Calculated properties

Calculations on a B atom occupying a Ge lattice site in chalcopyrite CdGeP2 (1 out of 8) with PBEsol+D3(BJ) (remark: doubtful: it includes the strain energy of another functional's geometry) yield a substitution energy E_sub of 0.58 eV.

With r2SCAN-L, we obtain for CuSn4 (Ccce, No. 68) an average volume per atom of 24.4 Å³/atom.

Calculations on Bi6Ca8Sr (R-3, No. 148) with PBEsol yield an elastic stiffness coefficient c13 of 28.28 GPa, an elastic stiffness coefficient c33 of 21.67 GPa, an elastic stiffness coefficient c44 of 22.84 GPa, a ν (Hill average) of 0.318, a longitudinal wave velocity of the polycrystalline aggregate of 2.649 km/s and an isotropic aggregate V_S of 1.369 km/s.

With HSE06, we obtain for the (110) surface of Nb8Mo (I4/mmm) (13.8 Å film) a computed electronic band gap of 0.00 eV.

Calculations on Ag2Ba2Cu2S3Se (Cm, No. 8) with HSE06 yield an average volume per atom of 22.8 Å³/atom.

Calculations on the (11-20) surface of HgGeSe (P3m1) (3.9 Å film) with PBEsol yield an E_vac − E_VBM of 4.91 eV.

Calculations on a Ta atom occupying a W lattice site (site 2 of 3) in ReS2Se6W3 (Pm, No. 6) (1 out of 6) with HSE06+D3(BJ) yield an average DOS within approximately ±0.4 eV of the Fermi level of 0.172 states/eV per atom.

With HSE06, we obtain for Sb2Sc2YZr (I4mm, No. 107) an average DOS within approximately ±0.4 eV of the Fermi level of 0.639 states/eV per atom.

With rVV10, we obtain for an ultrathin sheet of S3Sb2 (P21/m, No. 11) (2-layer stack) a hole effective mass (harmonic mean over directions) of 0.862 m₀.

With EAM (force field), we obtain for CoFeNi3Pt3 (C2/m, No. 12) an average volume per atom of 12.1 Å³/atom.

Calculations on CaZn (R-3m, No. 166) with PBEsol yield an average DOS within approximately ±0.2 eV of the Fermi level of 0.768 states/eV per atom and a mean magnitude of the group velocity on the Fermi surface of 4.712 10⁵ m/s.

With rev-vdW-DF2, we obtain for the (010) surface of TaNbMoP3 (Amm2) (9.8 Å film) (remark: doubtful: the cells may differ in a second way, such as a distortion that only some of them made, so their differences needn't come from the stated change) an electron work function of 4.47 eV.